{"formula": "As1 Ge1 Li2", "sg": "R3̄m", "xc": "r²SCAN", "enthalpy of formation [eV per atom]": -0.53}